Calculated properties

intermediate in the aqueous cleavage of the Si-N bond of Si(NHSiH3)2(NH2)-NH2 (a cluster model of silicon nitride) by HF with HCl, 3 further explicit waters, etchant at 1 mol/L, its parts already together, associative path; at this point: adduct / ωB97M-V/SMD//B3LYP-D4 / Si-N Wiberg bond order (bond to the leaving group): 0.46 / intrinsic atomic orbital charge on the central Si: 1.78 e / intrinsic atomic orbital charge on the leaving N: -0.77 e / Si-F Wiberg bond order (new bond): 0.47
the first intermediate in the aqueous cleavage of the Si-N bond of Si(NHSiH3)F2-NHSiH3 (a cluster model of silicon nitride) by HF2⁻ with NH4⁺, 3 further explicit waters, etchant at 1 mol/L, its parts already together, associative path; at this point: adduct / ωB97M-V/SMD//B3LYP-D4 / Si-N Wiberg bond order (bond to the leaving group): 0.72 / intrinsic atomic orbital charge on the central Si: 1.90 e / intrinsic atomic orbital charge on the leaving N: -1.19 e
second transition state in the aqueous cleavage of the Si-N bond of Si(CH3)(OH)2-NHSiH3 (a cluster model of SiCN) by F⁻ with NH4⁺, 3 further explicit waters, etchant at 1 mol/L, its parts already together, associative path; at this point: H transfer / ωB97M-V/SMD//B3LYP-D4 / Si-N Wiberg bond order (bond to the leaving group): 0.51 / intrinsic atomic orbital charge on the central Si: 1.78 e / intrinsic atomic orbital charge on the leaving N: -1.09 e
transition state 2 of the Si(NHSiH₃)₂(OH)-NHSiH₃ + HF₂⁻ reaction in water (Si-N cleavage, silicon nitride cluster model), 3 further explicit waters, etchant at 1 mol/L, associative path; at this point: 2 H transfers / ωB97M-V/SMD//B3LYP-D4 / Si-N Wiberg bond order (bond to the leaving group): 0.76
fourth intermediate in the aqueous cleavage of the Si-N bond of Si(OSiH3)2(NH2)-NHSiH3 (a cluster model of silicon oxynitride) by HF with H3PO4, 3 further explicit waters, etchant at 1 mol/L, its parts already together, associative path; at this point: adduct / ωB97M-V/SMD//B3LYP-D4 / Si-N Wiberg bond order (bond to the leaving group): 0.46 / intrinsic atomic orbital charge on the central Si: 1.91 e / intrinsic atomic orbital charge on the leaving N: -0.94 e / Si-F Wiberg bond order (new bond): 0.59
second intermediate in the aqueous cleavage of the Si-N bond of Si(OH)F2-NHSiH3 (a cluster model of silicon nitride) by HF with H3PO4, 3 further explicit waters, etchant at 1 mol/L, its parts already together, associative path; at this point: adduct / ωB97M-V/SMD//B3LYP-D4 / Si-N Wiberg bond order (bond to the leaving group): 0.46 / intrinsic atomic orbital charge on the central Si: 2.01 e / intrinsic atomic orbital charge on the leaving N: -0.95 e
third intermediate in the aqueous cleavage of the Si-N bond of SiF3-N(CH3)2 (a cluster model of SiCN) by water (helped by H3PO4), 3 further explicit waters, etchant at 1 mol/L, associative path; at this point: adduct / ωB97M-V/SMD//B3LYP-D4 / Si-N Wiberg bond order (bond to the leaving group): 0.46 / intrinsic atomic orbital charge on the central Si: 2.00 e / intrinsic atomic orbital charge on the leaving N: -0.49 e / Si-O Wiberg bond order (new bond): 0.70
first intermediate in silicon nitride etching by aqueous H₃PO₄, modeled as Si-N cleavage in the SiF₃-NHSiH₃ cluster, 2 further explicit waters, etchant at 1 mol/L, associative path; at this point: adduct / ωB97M-V/SMD//B3LYP-D4 / Si-N Wiberg bond order (bond to the leaving group): 0.81 / intrinsic atomic orbital charge on the central Si: 1.97 e / intrinsic atomic orbital charge on the leaving N: -1.20 e / Si-O Wiberg bond order (new bond): 0.43
tenth transition state in the aqueous cleavage of the Si-N bond of Si(NH2)3-N(SiH3)2 (a cluster model of silicon nitride) by HF with H3PO4, 3 further explicit waters, etchant at 1 mol/L, its parts already together, associative path; at this point: Si-N breaks / ωB97M-V/SMD//B3LYP-D4 / Si-N Wiberg bond order (bond to the leaving group): 0.10 / intrinsic atomic orbital charge on the central Si: 1.84 e / intrinsic atomic orbital charge on the leaving N: -1.17 e
first saddle point for aqueous HF/H₃PO₄ cleavage of the Si-N bond of Si(NHSiH₃)(NH₂)₂-NHSiH₃, a cluster model of SiN_x, with HF as the etchant, 3 further explicit waters, etchant at 1 mol/L, its parts already together, associative path; at this point: Si-F forms / ωB97M-V/SMD//B3LYP-D4 / Si-N Wiberg bond order (bond to the leaving group): 0.90 / intrinsic atomic orbital charge on the central Si: 1.79 e / intrinsic atomic orbital charge on the leaving N: -1.16 e / Si-F Wiberg bond order (forming bond): 0.10
INT1 for H₃PO₄-aided hydrolysis of the Si–N bond in SiF₃–NHCH₃ (SiCN cluster model) in water, 3 further explicit waters, etchant at 1 mol/L, associative path; at this point: adduct / ωB97M-V/SMD//B3LYP-D4 / Si-N Wiberg bond order (bond to the leaving group): 0.84 / intrinsic atomic orbital charge on the central Si: 1.94 e / intrinsic atomic orbital charge on the leaving N: -0.87 e / Si-O Wiberg bond order (new bond): 0.56
fifth transition state in the aqueous cleavage of the Si-N bond of SiF3-N(SiH3)2 (a cluster model of silicon nitride) by HF, 6 further explicit waters, etchant at 1 mol/L, associative path; at this point: Si-N breaks / ωB97M-V/SMD//B3LYP-D4 / Si-N Wiberg bond order (bond to the leaving group): 0.07 / intrinsic atomic orbital charge on the central Si: 2.02 e / intrinsic atomic orbital charge on the leaving N: -1.17 e